Calculated properties

At the r2SCAN+rVV10 level, Ta(110) with one in four surface atoms substituted by Pd (remark: the added element's arrangement is assumed) shows a d-band centre of top-layer Pd with respect to E$_F$ of -3.00 eV and a d-band centre of top-layer Ta with respect to E$_F$ of 1.03 eV. According to r²SCAN, substitutional Si on the Ir sublattice paired with a single Ir vacancy in IrSi (Pnma) (remark: not checked against measurements; the perfect crystal would probably distort at 0 K; a lower path may exist; the crystal distorts easily, so it may depend on the cell) has a pressure derivative of the migration enthalpy, ∂H$_m$/∂p, for hops along c of 4.1 Å3, a Vineyard attempt frequency along c of 5.4 THz and a modulus of the saddle-point imaginary phonon frequency for c-axis migration of 2.2 THz.